## Pd29Tl7 in Pmm2, (001) surface
DFT-r2SCAN results
adsorption energy of intact H2O (r²SCAN): -0.44 eV

## BaHfV2O8 in C2/m
DFT-r2SCAN results
E_ST (hole): 0.67 eV
hole polaron level above the VBM: 1.84 eV

## Na2Ta3N4 in P63/mmc
DFT-r2SCAN results
ΔH_f: -0.95 eV atom⁻¹

## PbBr2 in P-3m1, #164, (0001) slab
r2SCAN+rVV10 results
E_surf: 0.09 J m⁻²

## Al3Ni2CoSi4 in I4/mmm, #139
DFT-r2SCAN results
density ρ: 4.67 g/cc
E_compound − E_competing phases: 85 meV/atom
E_coh: 4.71 eV atom⁻¹
density of states at the Fermi energy: 0.21 per eV per atom

## Mn2P in Pnma, #62, (001) slab
DFT-r2SCAN results
workfunction: 4.21 eV

## Sr4Sb2Te in I-42d, #122
r2SCAN+rVV10 results
density ρ: 4.87 g/cc
E_coh: 3.78 eV atom⁻¹

## Pd7Zn6BaF42 in R-3, #148
r2SCAN0 results
density ρ: 4.92 g/cc
E_compound − E_competing phases: 33 meV/atom

## WSe in P63/m, #176
DFT-r2SCAN results
ΔH_f: -0.29 eV atom⁻¹

## Au2NiO2 in R-3m, #166
DFT-r2SCAN results
largest atomic magnetic moment: 0.79 μB
magnetization: 0.13 T
spin polarization ratio at the Fermi energy (absolute value): 85 %
min(E_non-FM) − E_FM: 6 meV per magnetic atom

## Nb2Si in Fddd, #70
DFT-r2SCAN results
density ρ: 7.26 g/cc
E_compound − E_competing phases: 29 meV/atom
E_coh: 6.47 eV atom⁻¹
density of states at the Fermi energy: 0.66 per eV per atom

## Cu2Ti5O12 in P21/c
r2SCAN+U+rVV10 results
min(E_non-FM) − E_FM: -23 meV per magnetic atom

## SiTeS in P21/c
r2SCAN+D4 results
bulk modulus K: 13 GPa

## KSc2Ti2B6O2 in P-3m1
DFT-r2SCAN results
atomic volume: 10.4 Å³/atom

## ReAlO4 in C2/m, #12
r2SCAN, for its lowest face results
γ_s: 0.83 J m⁻²
Φ: 6.13 eV

## MnAs in P63/mmc
DFT-r2SCAN results
bulk modulus K: 78 GPa